First-principles data

Hf2Pt9Zn in P4/mmm | r2SCAN | average Bader charge of Hf 2.00 e | average Bader charge of Pt -0.53 e | average Bader charge of Zn 0.76 e